Simulation summary

When Mo(110) with adsorbed PH2 is calculated with rev-vdW-DF2 (remark: this method missed its lab check), the reaction energy of formation from gaseous PH3 and gaseous H2 is -2.05 eV. When hydrogen interstitial in low-density a-InGaZnO4 with a density of 5.24 g cm⁻³ (mean over sites, Fermi level at the conduction band minimum, against ½H2) is calculated with r2SCAN (remark: a learned potential made the glass; not checked against measurements), the energy of formation for charge state +1 is -0.81 eV and the formation energy in charge state -1 (hydride configurations only for charge -1) is 1.01 eV. We ran r2SCAN+rVV10//rev-vdW-DF2 on tmm adsorbed on Ru(0001) precovered with 9.8 O per nm² (1.02 nm² cell, tmm: trimethylenemethane) (remark: the same calculation in rev-vdW-DF2 missed its lab check on clean surfaces) and found that its reaction energy of formation from gaseous CH4 and gaseous H2 is 2.61 eV and its shift in adsorption energy vs. the clean surface (positive if weaker) is 0.31 eV.